Simulation summary

crystal & symmetry & system & functional & result & experiment \\
\hline
orthorhombic MgZn$_3$O$_4$ & Cmmm, no. 65 & - & PBEsol on HSE06 bands with spin–orbit coupling & 300 K electron mobility averaged over x, y and z 302.6 cm² V⁻¹ s⁻¹; μ$_e$ along the stress axis at 300 K 308.2 cm² V⁻¹ s⁻¹; mean electron mobility transverse to the applied stress at 300 K 299.8 cm² V⁻¹ s⁻¹ & - \\
3R-silver indium oxide & - & - & PBEsol on HSE06 bands with spin–orbit coupling & 300 K electron mobility averaged over x, y and z 302.2 cm² V⁻¹ s⁻¹; electron mobility in the ab plane at 300 K 268.3 cm² V⁻¹ s⁻¹; c-axis electron mobility μ$_n$ (300 K) 370.1 cm² V⁻¹ s⁻¹; μ$_e$ along the stress axis at 300 K 268.3 cm² V⁻¹ s⁻¹; mean electron mobility transverse to the applied stress at 300 K 319.2 cm² V⁻¹ s⁻¹; directionally averaged hole mobility at 300 K 15.97 cm² V⁻¹ s⁻¹ & AgInO2 (delafossite, R-3m): electron mobility 1.4 cm²/(V s) (film, 3.3e+20 carriers per cm³, 298 K, Hall mobility, n-type, Sn doped), electron mobility 1.4 cm²/(V s) (film, 3.3e+20 carriers per cm³, 298 K, Hall mobility, Sn-doped, degenerate n-type) \\
monoclinic RbSnH & P2$_1$/m, no. 11 & - & PBEsol on HSE06 bands with spin–orbit coupling & 300 K electron mobility averaged over x, y and z 263.5 cm² V⁻¹ s⁻¹; directionally averaged hole mobility at 300 K 15.91 cm² V⁻¹ s⁻¹ & - \\
orthorhombic Sc$_2$InGaN$_4$ & Amm2, no. 38 & [100] axis strained uniaxially by -1.2% & PBEsol on HSE06 bands with spin–orbit coupling & 300 K electron mobility averaged over x, y and z 672.0 cm² V⁻¹ s⁻¹; μ$_e$ along the stress axis at 300 K 662.5 cm² V⁻¹ s⁻¹; mean electron mobility transverse to the applied stress at 300 K 676.8 cm² V⁻¹ s⁻¹; directionally averaged hole mobility at 300 K 52.37 cm² V⁻¹ s⁻¹; μ$_h$ along the stress axis at 300 K 74.71 cm² V⁻¹ s⁻¹; mean hole mobility transverse to the applied stress at 300 K 41.20 cm² V⁻¹ s⁻¹ & - \\
tetragonal TiSnS$_4$ & I$\bar{4}$, no. 82 & - & PBEsol on HSE06 bands with spin–orbit coupling & 300 K electron mobility averaged over x, y and z 42.54 cm² V⁻¹ s⁻¹; electron mobility in the ab plane at 300 K 39.14 cm² V⁻¹ s⁻¹; c-axis electron mobility μ$_n$ (300 K) 49.35 cm² V⁻¹ s⁻¹; directionally averaged hole mobility at 300 K 20.92 cm² V⁻¹ s⁻¹; in-plane (ab) hole mobility at 300 K 18.84 cm² V⁻¹ s⁻¹; hole mobility along the c axis at 300 K 25.09 cm² V⁻¹ s⁻¹ & - \\
2H delafossite silver aluminium oxide & - & under +1.12% shear between [11$\bar{2}$0] and [0001] & PBEsol on HSE06 bands with spin–orbit coupling & 300 K electron mobility averaged over x, y and z 101.1 cm² V⁻¹ s⁻¹ & - \\
zinc-blende magnesium telluride & - & [110] axis strained uniaxially by -1.2% & PBEsol on HSE06 bands with spin–orbit coupling & 300 K electron mobility averaged over x, y and z 440.0 cm² V⁻¹ s⁻¹; μ$_e$ along the stress axis at 300 K 433.4 cm² V⁻¹ s⁻¹; mean electron mobility transverse to the applied stress at 300 K 443.2 cm² V⁻¹ s⁻¹; directionally averaged hole mobility at 300 K 38.90 cm² V⁻¹ s⁻¹; μ$_h$ along the stress axis at 300 K 60.91 cm² V⁻¹ s⁻¹; mean hole mobility transverse to the applied stress at 300 K 27.90 cm² V⁻¹ s⁻¹ & - \\
trigonal InGaAlN$_3$ & P3m1, no. 156 & - & PBEsol on HSE06 bands with spin–orbit coupling & 300 K electron mobility averaged over x, y and z 1350 cm² V⁻¹ s⁻¹; electron mobility in the ab plane at 300 K 1264 cm² V⁻¹ s⁻¹; c-axis electron mobility μ$_n$ (300 K) 1522 cm² V⁻¹ s⁻¹; μ$_e$ along the stress axis at 300 K 1522 cm² V⁻¹ s⁻¹; mean electron mobility transverse to the applied stress at 300 K 1264 cm² V⁻¹ s⁻¹; directionally averaged hole mobility at 300 K 30.50 cm² V⁻¹ s⁻¹ & - \\
tetragonal MgSnN$_2$ (magnesium tin nitride) & I$\bar{4}$2d, no. 122 & - & PBEsol on HSE06 bands with spin–orbit coupling & 300 K electron mobility averaged over x, y and z 1017 cm² V⁻¹ s⁻¹; electron mobility in the ab plane at 300 K 1028 cm² V⁻¹ s⁻¹; c-axis electron mobility μ$_n$ (300 K) 994.3 cm² V⁻¹ s⁻¹; μ$_e$ along the stress axis at 300 K 1028 cm² V⁻¹ s⁻¹; mean electron mobility transverse to the applied stress at 300 K 1011 cm² V⁻¹ s⁻¹ & - \\
B1 aluminium nitride & - & under +3.6% shear between [110] and [001] & PBEsol on HSE06 bands with spin–orbit coupling & 300 K electron mobility averaged over x, y and z 560.8 cm² V⁻¹ s⁻¹; directionally averaged hole mobility at 300 K 183.2 cm² V⁻¹ s⁻¹ & unstrained AlN (P63mc): electron mobility 426 cm²/(V s); unstrained AlN (wurtzite, P63mc): hole mobility 14 cm²/(V s) (300 K, intrinsic) \\
tetragonal Ga$_2$AlP$_2$N & I$\bar{4}$m2, no. 119 & - & PBEsol on HSE06 bands with spin–orbit coupling & 300 K electron mobility averaged over x, y and z 837.8 cm² V⁻¹ s⁻¹; electron mobility in the ab plane at 300 K 782.7 cm² V⁻¹ s⁻¹; c-axis electron mobility μ$_n$ (300 K) 948.0 cm² V⁻¹ s⁻¹; directionally averaged hole mobility at 300 K 130.2 cm² V⁻¹ s⁻¹; in-plane (ab) hole mobility at 300 K 145.9 cm² V⁻¹ s⁻¹; hole mobility along the c axis at 300 K 98.59 cm² V⁻¹ s⁻¹ & - \\
tetragonal SiC (carborundum) & P4$_2$/mnm, no. 136 & - & PBEsol on HSE06 bands with spin–orbit coupling & 300 K electron mobility averaged over x, y and z 1577 cm² V⁻¹ s⁻¹; electron mobility in the ab plane at 300 K 1756 cm² V⁻¹ s⁻¹ & SiC (4H, P63mc): electron mobility 980 cm²/(V s) (298 K); SiC (6H, P63mc): electron mobility 400 cm²/(V s) (in the basal plane, 300 K, donor density 1e16 cm-3) \\